Calculations on Th3Pb2 in P4/mbm, #127 with PBEsol yield a B_0 of 80 GPa. Calculations on ZrHfSiO6 in P2, #3 (1.5 GPa) with PBEsol yield an effective mass of electrons of 0.60 m_0. Calculations on Rb2SbBr6 in Fm-3m, #225 with PBE+SOC yield a density of states within about 0.2 eV of the Fermi energy of 0.330 states/eV per atom. With PBE, we obtain for TbNi4Ga in P6/mmm, #191 a V/N of 14.3 Å³ per atom. Calculations on MnFePd3Ni3 in P-4m2 (-1% biaxial strain in the (001) plane) with PBEsol yield an out-of-plane strain ε_⊥ for the (001) orientation of 1.135 %. Calculations on Co2PtRh in Cmmm, #65 with PET-OMat-S (machine-learned potential) yield a ΔE_f of -0.01 eV/atom. With PBEsol, we obtain for Ti2WCoSi4 in Pm, #6 a D_calc of 6.900 g cm⁻³, a mean NN distance of 2.388 Å, an a-axis length of 4.774 Å, a b lattice parameter of 3.792 Å, a c lattice constant of 6.114 Å and a conventional unit cell angle β of 101.4 deg. Calculations on FeCo3 in C2/m with PET-OMat-S (machine-learned potential) yield a lowest Γ-point phonon frequency excluding acoustic modes (imaginary reported as negative) of 125.3 cm⁻¹. With revPBE, we obtain for ScZrCo4 in F-43m, #216 a density of states within about 0.2 eV of the Fermi energy of 1.046 states/eV per atom. With PBE, we obtain for arsenopyrite-type RuSbS (+0.75% strain applied along the [010] axis) (remark: doubtful) an effective mass of electrons of 0.65 m_0. Calculations on InAlS3 in R-3, #148 with PBEsol yield a lowest Γ-point phonon frequency excluding acoustic modes (imaginary reported as negative) of 74.29 cm⁻¹. Calculations on HfAgTeSe in R3m, #160 (8 GPa) with PET-OMat-S (machine-learned potential) yield a V/N of 21.5 Å³ per atom.